First-principles data

Formula	Method	Remark	Constant-volume specific heat (harmonic approximation, 500 K) [J/(g K)]	Constant-volume specific heat (harmonic approximation, 600 K) [J/(g K)]
amorphous As23Ga23Ge21Se33	r2SCAN+rVV10	a learned potential made the glass	0.328	0.330